DFT results

ZrO$_{2}$($\bar{1}$11) (monoclinic, clean surface), Si atom (in C3H10NSi; bonded to N and 3 C) of reacted SiMe3(NHSiMe3) (split into C3H9Si (on O) and C3H10NSi (on Zr)), surface concentration Γ = 0.75 nm⁻² / HSE06 ΔSCF on r2SCAN+rVV10 geometries (remark: its lab check passed, but had no case like this; other products may be lower) / core-level Si 2p3/2 binding energy (from the vacuum level of the adsorbate-free surface, calibrated to one measured line): 105.28 eV